Simulation summary

MgCd2SeTe2 [P3m1], I_Te (next to 4 Cd), 1/8 substitution / r2SCAN (remark: doubtful) / computed widest band gap in the vicinity of the Fermi level: 1.260 eV